Calculated properties

| Crystal | Symmetry | System | Method | Volume [Å³ per atom] |
|---|---|---|---|---|
| SrZnNF | #129 | - | GGA-PBE | 15 |
| CuNi2Ge2 | #51 | - | GGA-PBE | 13 |
| In2AlGaAs2Bi2 | Pmm2 | 2 + 2 superlattice | PET-MAD-S 1.6 (machine-learned potential) | 30 |
| RuOs | P-6m2 | 1 + 1 superlattice | GGA-PBEsol | 14 |
| Tl2Al2SSe3 | #156 | - | PBE+D3(BJ) | 26 |
| CsSnI2Br perovskite | #123 | - | GGA-PBEsol | 44 |
| HgZnS2 | #156 | - | GGA-PBEsol | 22 |
| Zn4S2TeSe | P-4m2 | 1 + 1 superlattice | Stillinger-Weber (force field) | 23 |